Calculated properties

* Sc2RuAu (P42/mmc): PET-OMAD-S (machine-learned potential) formation energy -0.72 eV per atom
* TaPt5 (P4/mmm): SevenNet-l3i5 (machine-learned potential) formation energy -0.30 eV per atom
* CrAg4 (P-1): GGA-PBEsol formation energy 0.25 eV per atom
* Mg2Hf2SnO8 (C2/m): OFR2 (remark: doubtful: it includes the strain energy of another functional's geometry) formation energy -2.82 eV per atom
* Ru3Ge (Pm-3m): MS-B86bl (remark: doubtful) formation energy 0.21 eV per atom
* Li2Al2SiS6 (Cc): SevenNet-0 (machine-learned potential) formation energy -1.09 eV per atom
* ThCu2Sb2 (P-3m1): r²SCAN formation energy -0.47 eV per atom
* Mg3Y2LuN3O3 (C2/m): r²SCAN formation energy -2.33 eV per atom
* Ta4V2Ge5 (Ibam): HSE formation energy -0.43 eV per atom
* Pb3Sn3Se2Te4 (C2/m): PET-MAD-S 1.6 (machine-learned potential) formation energy -0.44 eV per atom
* Ta2W3Nb2 (R-3m): optB88-vdW (remark: doubtful: it includes the strain energy of another functional's geometry) formation energy -0.04 eV per atom
* Zr2TiRh3 (Immm): RPA@r²SCAN formation energy -0.82 eV per atom
* CaAgGe (P63/mmc): r²SCAN formation energy -0.45 eV per atom
* SnMoSSe3 (Pm): GGA-PBEsol (remark: doubtful: it includes the strain energy of another functional's geometry) formation energy -0.34 eV per atom
* TiPt2S3Se3 (P3m1): r²SCAN+D3(BJ) formation energy -0.76 eV per atom
* Ge2HfSiO8 (Pmmm): DFT-LDA (remark: doubtful: it includes the strain energy of another functional's geometry) formation energy -2.69 eV per atom